Computed values

## Cd3ZnTe4 (P-43m)
HSE06 hybrid DFT results
m_e*: 0.11 mₑ

## Sc2AgAsSe2 (I-4m2)
MS0 results
m_e*: 1.15 mₑ

## CaRbH3 (Pm-3m), under biaxial strain of +2.4% in the (001) plane
DFT (PBEsol) results
m_e*: 0.49 mₑ

## chalcopyrite MgGeAs2, at 1 GPa
AK13 results
m_e*: 0.23 mₑ